Simulation summary

PET-OMat-S (machine-learned potential) run on Nb₇Co (#229) finished: lowest optical phonon at the zone centre (negative if imaginary) = 71.02 cm⁻¹
r2SCAN meta-GGA run on La₅CSe₄ (#79) finished: lattice constant a = 9.484 Å, lattice constant c = 6.049 Å, density = 6.242 g/cm³, mean distance to the nearest neighbour = 2.826 Å
HSE06 hybrid DFT run on V₂GaB (#194), constrained to the V₂GaC lattice finished: elastic constant C33 = 363.7 GPa, elastic constant C44 = 170.3 GPa, Poisson's ratio (Hill average) = 0.249, longitudinal speed of sound in a polycrystal = 7.789 km/s, transverse speed of sound in a polycrystal = 4.503 km/s, elastic Debye temperature = 657.7 K
r2SCAN+rVV10 run on SnGe₈C (#160) (remark: doubtful: it includes the strain energy of another functional's geometry) finished: formation energy = 0.3 eV per atom